compound, system, method, maximum O-H bond length within the adsorbate [angstrom]
H2O adsorbate on Rh(111) with a preadsorbed Me-amd density of 2.5 nm⁻², "1.57 nm² cell, Me-amd: N,N'-dimethylacetamidinate", rev-vdW-DF2, 0.99